DFT results

Compound	Space group	Case	Theory	Remark	Result
quartz (SiO2)	#154	S atom occupying an O lattice site (SO), total magnetization (μB): 0 for q = +2, 1 for q = +1	DD-r2SCAN	it has rearranged away from the named sites; the same atoms are lower as another defect; a lower electronic state was found; one vibration describes it poorly; such values missed their lab check	Huang–Rhys factor in charge state +2, starting from the geometry of charge state +1 60; energy of the effective phonon mode at charge +2, 1D configuration coordinate for the +2/+1 transition 40 meV; Huang–Rhys factor in charge state +1, starting from the geometry of charge state +2 220; energy of the effective phonon mode at charge +1, 1D configuration coordinate for the +2/+1 transition 17 meV; luminescence band width at 0 K for capture of an electron by the defect with charge +2 0.79 eV
monoclinic HfO2	P21/c	W on Hf's site, net spin 2 μB at charge -2 and 1 μB at charge -3, in a metastable form at charge -2	r2SCAN	one charge is never the lowest (negative U); the same atoms are lower as another defect; one vibration describes it poorly; from an extrapolated curve; such values missed their lab check	Huang–Rhys factor in charge state -3, starting from the geometry of charge state -2 90